Simulation summary

Calculations on a silicon interstitial in diamond cubic Si (Fd-3m) (spin-polarized, total moment 0 μB at charge state 0 and 1 μB at charge state -1) with HISS yield a mass-weighted atomic displacement between the relaxed 0 and -1 charge states of 1.00 amu^½ Å and a largest atomic displacement between the 0 and -1 charge states of 0.07 Å.